{"compound": "Al₂Zn₄Ag₃", "space_group": "No. 12", "system": "neutral missing Ag atom (v_Ag) (next to 2 Ag, 3 Al and 7 Zn), 36 atoms per supercell", "method": "r2SCAN", "electronic DOS in a window of about ±0.4 eV centered on the Fermi energy [states/eV per atom]": 0.299}
{"compound": "Mn₂CaAs₂", "space_group": "No. 164", "system": "As-site Se (Se_As), 1/12 substitution", "method": "PBEsol", "electronic DOS in a window of about ±0.4 eV centered on the Fermi energy [states/eV per atom]": 0.531, "total magnetic moment per cell [μ_B]": 0.001, "max. atomic spin moment m_s [μ_B]": 3.422}
{"compound": "Sn₄AgPt₃Ba₂", "space_group": "No. 115", "system": "Sn-site Zn (Zn_Sn) (site 1 of 3), 1/16 substitution", "method": "HISS", "electronic DOS in a window of about ±0.4 eV centered on the Fermi energy [states/eV per atom]": 0.408}
{"compound": "Au₃Ni", "space_group": "No. 139", "system": "Au-site Pd (Pd_Au) (site 3 of 3), 8.33% Pd doping", "method": "PBEsol", "remark": "doubtful", "electronic DOS in a window of about ±0.4 eV centered on the Fermi energy [states/eV per atom]": 1.013, "total magnetic moment per cell [μ_B]": 0.239}